Simulation summary

Formula  Symmetry  System  Method  Remark  E_surf [J/m2]
CoCuSnBi  P3m1  (11-20) surface, 8.1 Å film  r2SCAN  -  1.04
intermetallic Zr2CrZn(1 1 0) slab  P4/mmm, tetragonal  6.9 Å film  HSE06  doubtful: it includes the strain energy of another functional's geometry  0.97
intermetallic MnAl4(1 1 0) slab  I4/m, tetragonal  4.4 Å film  PBEsol+SOC  -  1.53
calcium silver nitride (Ca2AgN)  Cmcm, orthorhombic  (1 1 0) surface plane, 10.4 Å film  optB88-vdW  doubtful: it includes the strain energy of another functional's geometry  1.22
V2GaC  P63/mmc  (11-20) surface, 7.3 Å film  r2SCAN+SOC  doubtful: it includes the strain energy of another functional's geometry  2.78
intermetallic Mg2Pt3Al(0 1 0) slab  Cmmm, orthorhombic  12.3 Å film  LDA  doubtful: it includes the strain energy of another functional's geometry  2.02
cesium oxide (CsO3)  P2_1/c, monoclinic  (0 0 1) surface plane, 7.7 Å film  HSE06  doubtful: it includes the strain energy of another functional's geometry  -0.01
In2Ga3P4As(0 1 0) slab  Cm, monoclinic  6.0 Å film  MS-PBEl  doubtful: it includes the strain energy of another functional's geometry  0.65